Computed values

Calculations on the reaction Hf* + 2 BCl3(g) → [2 B in Hf's place, with 2 Cl adsorbed]* + HfCl4(g) at a top Hf atom (originally bonded to 6 O) on clean monoclinic HfO2(-111) surface (surface unit cell of 1.31 nm²) with ωB97M-V//r2SCAN+rVV10 (remark: not checked against measurements) yield a reaction energy of the conversion of -4.85 eV.

Calculations on the reaction Zr* + NbF5(g) → [1 Nb in Zr's place, with 1 F adsorbed]* + ZrF4(g) at a top Zr atom (originally bonded to 6 O) on clean monoclinic ZrO2(-111) surface (surface unit cell of 1.33 nm²) with rev-vdW-DF2//r2SCAN+rVV10 (remark: not checked against measurements) yield a reaction energy of the conversion of -0.73 eV.

Calculations on the reaction Ni* + NbF5(g) → [1 Nb in Ni's place, with 3 F adsorbed]* + NiF2(g) at a top Ni atom (originally bonded to 5 O) on adsorbate-free NiO(100) (surface unit cell of 1.38 nm²) with RPBE//r2SCAN+rVV10 (remark: not checked against measurements) yield a reaction energy of the conversion of 1.44 eV.

Calculations on the reaction Cu* + NbF5(g) → [1 Nb in Cu's place, with 4 F adsorbed]* + CuF(g) at a top Cu atom (originally bonded to 1 O) on bare Cu2O(111) (1.24 nm² cell) with HSE06-D3(BJ)//r2SCAN+rVV10 (remark: not checked against measurements; another spin state is close in energy; its electronic state is in doubt; the new atom lies far from the old one's site) yield a reaction energy of the conversion of 1.82 eV.